## TaON in Pbca
r2SCAN results
G-modulus: 94 GPa
modulus of elasticity in tension: 251 GPa

## Pd3TiSc in No. 107
r2SCAN, from the Fermi surface results
mean free-carrier plasma frequency ω_pl: 3.84 eV

## MnPtBe in I4mm
r2SCAN results
remark: the magnetic order is undecided
magnetization M: 1.4 μ_B/atom

## In5AgTe8 in No. 111
AMSET without the carriers' screening of phonons (r2SCAN's bands fitted to HSE06's, with spin-orbit coupling) results
Fröhlich scattering fraction for holes in the impurity-free crystal at 600 K: 88 %
ratio of the maximum p-type power factor along the best axis to the worst-axis power factor at the same carrier concentration (AMSET, 600 K): 602.1
p-type PF_max (AMSET, best axis, 600 K): 19.9 μW/(cm K²)
p-type conductivity at p = 10¹⁹ cm⁻³ and 600 K (AMSET): 23 S/cm
μ_h (p = 10¹⁹ cm⁻³, 600 K, AMSET): 14 cm2/V·s

## W7N(310) surface in No. 87
r2SCAN results
work function Φ: 4.8 eV

## HfPd2S6 in No. 164
r2SCAN+rVV10 results
volume: 21 Å3/atom

## KNa3Li4O8 in No. 164
DD-r2SCANH results
offset of the lowest direct gap above the band gap computed with DD-r²SCANH: 0.00 eV

## indium(II) oxide in No. 139
revTPSS results
calculated density: 5.91 g/cc